DFT results

## MoPt2 in Immm
r²SCAN+SOC results
density of electronic states g(E) within roughly 0.2 eV on either side of the Fermi level: 0.606 states/eV per atom
average band velocity magnitude at E_F: 5.076 10⁵ m/s

## YWO4 in Cmmm, -1% biaxial strain in the (001) plane
HSE06 hybrid DFT results
density of electronic states g(E) within roughly 0.2 eV on either side of the Fermi level: 0.351 states/eV per atom
strain-induced change in total energy: 2.528 meV atom⁻¹
mean biaxial stress (tension positive): -2.614 GPa

## ScAuAg in I4mm
rev-vdW-DF2 results
density of electronic states g(E) within roughly 0.2 eV on either side of the Fermi level: 0.373 states/eV per atom
average band velocity magnitude at E_F: 5.407 10⁵ m/s

## ordered Zr0.5Ti0.5Te2 in P2/m, +3.6% shear strain between [010] and [100]
rev-vdW-DF2 results
remark: doubtful
density of electronic states g(E) within roughly 0.2 eV on either side of the Fermi level: 0.373 states/eV per atom

## IrPt2Al2 in P-3m1, at 5 GPa
DFT-LDA results
density of electronic states g(E) within roughly 0.2 eV on either side of the Fermi level: 0.236 states/eV per atom

## B2 CoGa in Pm-3m
MS2 results
density of electronic states g(E) within roughly 0.2 eV on either side of the Fermi level: 0.571 states/eV per atom
average band velocity magnitude at E_F: 2.381 10⁵ m/s

## Au2AgSn2 in P-3m1, on the lattice of Pd2AgSn2
r²SCAN+D3(BJ) results
remark: doubtful
density of electronic states g(E) within roughly 0.2 eV on either side of the Fermi level: 0.319 states/eV per atom

## TiCuAl4 in P4/mmm
WC results
density of electronic states g(E) within roughly 0.2 eV on either side of the Fermi level: 0.641 states/eV per atom

## PdInSn in P63mc
AM05 results
density of electronic states g(E) within roughly 0.2 eV on either side of the Fermi level: 0.370 states/eV per atom

## HfGaZn in Imma, on the lattice of HfGaAl
WC results
density of electronic states g(E) within roughly 0.2 eV on either side of the Fermi level: 0.574 states/eV per atom

## LaNi2P2 in I4/mmm
r²SCAN+SOC results
density of electronic states g(E) within roughly 0.2 eV on either side of the Fermi level: 0.391 states/eV per atom

## Fe2Pt2Al in C2/m
optB88-vdW results
density of electronic states g(E) within roughly 0.2 eV on either side of the Fermi level: 0.734 states/eV per atom
spin polarisation in the vicinity of the Fermi level: -44.35 %
largest local magnetic moment (spin contribution): 2.540 Bohr magnetons

## LaCuAs in P-6m2
HSE06 hybrid DFT results
density of electronic states g(E) within roughly 0.2 eV on either side of the Fermi level: 0.618 states/eV per atom
average band velocity magnitude at E_F: 3.741 10⁵ m/s

## Y3ScC2Te2 in P3m1, on the lattice of Y3ScC2Se2
rMS-RPBEl results
density of electronic states g(E) within roughly 0.2 eV on either side of the Fermi level: 0.134 states/eV per atom

## TiZnIn2 in P4/mmm, on the lattice of ScZnIn2
HSE06 hybrid DFT results
density of electronic states g(E) within roughly 0.2 eV on either side of the Fermi level: 0.306 states/eV per atom

## SrIr2O6 in P-31m
DFT-LDA results
density of electronic states g(E) within roughly 0.2 eV on either side of the Fermi level: 0.846 states/eV per atom
spin polarisation in the vicinity of the Fermi level: 20.66 %
largest local magnetic moment (spin contribution): 0.317 Bohr magnetons